Calculated properties

Formula, Symmetry, Case, Theory, Remark, Result
WC-type NbN(11-20), "P-6m2, #187", 4.4 Å thick layer, PBE, -, density of states within about 0.2 eV of the Fermi level 0.781 states/eV per atom
moncheite (PtTe2), -, -, PBE, -, density of states within about 0.2 eV of the Fermi level 0.423 states/eV per atom
rhombohedral B1 In1 P2, "R3m, #160", -, PBEsol, -, density of states within about 0.2 eV of the Fermi level 0.098 states/eV per atom
rhombohedral C1 N1 Ti1 V1(11-20), "R3m, #160", 5.9 Å thick layer, PBE, -, density of states within about 0.2 eV of the Fermi level 0.604 states/eV per atom
monoclinic Nb1 S3 Se1 W1, "C2/m, #12", "nanosheet, 2 monolayers", PBE+D3(BJ), -, density of states within about 0.2 eV of the Fermi level 0.554 states/eV per atom
rhombohedral Cd2 F1 N1(11-20), "R-3m, #166", 3.5 Å thick layer, RPBE, -, density of states within about 0.2 eV of the Fermi level 0.344 states/eV per atom
orthorhombic Co1 Ni1 Si2, "Pmn21, #31", -, RPBE, -, density of states within about 0.2 eV of the Fermi level 0.345 states/eV per atom
Ti, -, "(10-10) film, about 11 Å thick", WC, -, density of states within about 0.2 eV of the Fermi level 1.335 states/eV per atom
rock-salt ScSb, -, -, LDA, -, density of states within about 0.2 eV of the Fermi level 0.184 states/eV per atom; mean Fermi velocity 6.955 10⁵ m/s
hexagonal Cd1 Mg3(10-11), "P63/mmc, #194", 7.4 Å thick layer, PBEsol, doubtful, density of states within about 0.2 eV of the Fermi level 0.429 states/eV per atom
RhAl3, P4/mmm, "(110) surface, 10.1 Å film", r²SCAN, -, density of states within about 0.2 eV of the Fermi level 0.559 states/eV per atom
tetragonal LaC2, I4/mmm, "(110) surface, 16.8 Å film", LDA, -, density of states within about 0.2 eV of the Fermi level 0.314 states/eV per atom
ZrPtGe2, Pmn21, "(100) surface, 4.1 Å film", LDA, -, density of states within about 0.2 eV of the Fermi level 0.522 states/eV per atom
monoclinic Mo2 W3, "C2/m, #12", -, PBEsol, -, density of states within about 0.2 eV of the Fermi level 0.533 states/eV per atom
hexagonal Al1 Ge1 Sr1(11-20), "P-6m2, #187", 12.9 Å thick layer, r²SCAN+SOC, -, density of states within about 0.2 eV of the Fermi level 0.319 states/eV per atom
InLiO, P4/mmm, "(110) surface, 10.7 Å film", PW91, -, density of states within about 0.2 eV of the Fermi level 0.185 states/eV per atom
orthorhombic Ge2 Hf1 Si2 Ti1(110), "F222, #22", 8.7 Å thick layer, AM05, -, density of states within about 0.2 eV of the Fermi level 0.533 states/eV per atom
θ-Al2Cu(100), "I4/mcm, #140", 12.1 Å thick layer, PBEsol, doubtful, density of states within about 0.2 eV of the Fermi level 0.376 states/eV per atom
trigonal N2 Ta1 W1(11-20), "P3m1, #156", 9.1 Å thick layer, r²SCAN, -, density of states within about 0.2 eV of the Fermi level 0.393 states/eV per atom
tetragonal Ca2 Cl2 Cu1 O2(100), "I4/mmm, #139", 5.7 Å thick layer, PBE, -, density of states within about 0.2 eV of the Fermi level 0.305 states/eV per atom
B1 Fe1 Ni1, -, "(010) thin film, ~8 Å slab cut parallel to {100} of the tetragonal parent structure, with Co occupying the outermost Fe sites", PBEsol, -, density of states within about 0.2 eV of the Fermi level 0.826 states/eV per atom; spin polarisation near the Fermi level -42.93 %; largest spin moment on one atom 1.889 μB
orthorhombic Ba2 Bi1 Sb2(001), "Immm, #71", 10.0 Å thick layer, PBE, -, density of states within about 0.2 eV of the Fermi level 0.518 states/eV per atom
HfWC, P3m1, "(11-20) surface, 4.6 Å film", r²SCAN, -, density of states within about 0.2 eV of the Fermi level 0.473 states/eV per atom
tetragonal Cu1 Si2 Zr1, "P4/nmm, #129", -, PBEsol, -, density of states within about 0.2 eV of the Fermi level 0.397 states/eV per atom